Computed values

| Formula | Space group | Method | Directionally averaged hole effective mass (harmonic mean) [m_0] |
|---|---|---|---|
| Y2AsPO8 | I-4m2, tetragonal | DFT (PBEsol) | 3.460 |